DFT results

Task: estimate the HSE06 hybrid DFT result for orthorhombic CsAsH2 (Pmmn, #59).
Answer: calculated E_gap 2.53 eV

Task: estimate the r2SCAN meta-GGA result for trigonal GdCu2InO4 (P-3m1, #164).
Answer: Cu quadrupolar coupling constant C_Q (absolute value) 47.2 MHz, highest nuclear quadrupole resonance frequency of copper 23.6 MHz, V_zz at the In nucleus 10.8 ×10²¹ V/m², EFG asymmetry parameter η at the In site 0.00, In quadrupolar coupling constant C_Q (absolute value) 202 MHz and highest nuclear quadrupole resonance frequency of indium 33.6 MHz

Q: What does r²SCAN+rVV10 give for cubic Ba4GeP4 (P-43n, #218)?
A: The compression modulus is 45 GPa.

Q: What does r²SCAN+rVV10 shifted to the HSE06 gap give for RbTl2I3 (I4/mmm)?
A: The refractive index in the long-wavelength limit is 2.14, the electronic part of the relative permittivity (ε_el) is 4.58, the RI at 589 nm is 2.27, the long-wavelength birefringence is 0.018, the birefringence Δn at 589 nm is 0.037 and the V_d is 11.

Q: What does r2SCAN meta-GGA give for hexagonal SrPd3AuIn (P-6m2, #187)?
A: The volume-normalized absorption cross section of a small nanosphere in water (400–700 nm) is 21 μm²/μm³ and the volume-normalized absorption cross section of a small nanosphere in water (700–1350 nm) is 5.8 μm²/μm³.

Task: estimate the r2SCAN meta-GGA result for monoclinic InGa (C2/m, #12).
Answer: Ga 4p orbital occupancy per atom 1.9 and band center ε_4p − E_F of occupied Ga states -3.68 eV

Task: estimate the r²SCAN+rVV10 result for hexagonal Sr4OI6 (P6_3mc, #186).
Answer: Bader volume averaged over Sr sites 19.8 Å^3, Bader volume averaged over O sites 18.1 Å^3 and Bader volume averaged over I sites 47.3 Å^3

Task: estimate the r²SCAN+rVV10 shifted to the HSE06 gap result for triclinic C12H18NiO4 (P-1, #2).
Answer: refractive index in the long-wavelength limit 1.72, electronic part of the relative permittivity (ε_el) 2.95, RI at 589 nm 1.75, long-wavelength birefringence 0.315, birefringence Δn at 589 nm 0.350 and V_d 27

Q: What does r2SCAN meta-GGA give for rhombohedral Na4ThNp3S8 (R-3m, #166)?
A: The closest Th–S contact distance is 2.82 angstrom, the closest Np–S contact distance is 2.83 angstrom and the closest Na–S contact distance is 2.93 angstrom.

Task: estimate the r²SCAN+rVV10 shifted to the HSE06 gap result for rhombohedral KTl2SbBr6 (R3, #146).
Answer: photon energy at which the direct absorption coefficient reaches 1 μm⁻¹ 3.52 eV, calculated energy difference ΔE (absorption onset minus band gap) 0.02 eV, photon energy at which the direct absorption coefficient reaches 10 μm⁻¹ 3.76 eV, linear absorption coefficient (direct transitions, 589 nm) 0.00 per μm and limiting efficiency of a 0.5-micrometre-thick solar cell based on the direct absorption spectrum 1.2 %

Task: estimate the r²SCAN+rVV10 result for Ba4LaS5 (I4/m).
Answer: volume-normalized absorption cross section of a small nanosphere in water (400–700 nm) 0.73 μm²/μm³ and volume-normalized absorption cross section of a small nanosphere in water (700–1350 nm) 16 μm²/μm³

Q: What does r2SCAN meta-GGA give for tetragonal Ni2CuSb (I4/mmm, #139)?
A: The Bader partial charge averaged over Ni sites is -0.14 e, the Bader partial charge averaged over Cu sites is 0.10 e and the Bader partial charge averaged over Sb sites is 0.17 e.

Task: estimate the r²SCAN+rVV10 result for orthorhombic La3SiN (Pnma, #62).
Answer: G 21.0 GPa, modulus of elasticity in tension 57.7 GPa, ν 0.37, crystallographic density D_x 6.12 g cm⁻³, bulk modulus (K) 75.0 GPa and universal elastic anisotropy (A_U) 0.90

Q: What does r2SCAN meta-GGA give for tetragonal CaPt2Ga2 (I4/mmm, #139)?
A: The Ga quadrupolar coupling constant C_Q (absolute value) is 6.78 MHz and the highest nuclear quadrupole resonance frequency of gallium is 3.39 MHz.

Task: estimate the r2SCAN meta-GGA result for monoclinic ScCu3Ge2 (C2/m, #12).
Answer: closest Cu–Ge contact distance 2.40 angstrom, Cu–Cu nearest-neighbor distance 2.46 angstrom and closest Sc–Cu contact distance 2.80 angstrom

Task: estimate the r2SCAN meta-GGA result for tetragonal Ba2Au4InSi3 (P-4m2, #115).
Answer: In quadrupolar coupling constant C_Q (absolute value) 158 MHz and highest nuclear quadrupole resonance frequency of indium 26.3 MHz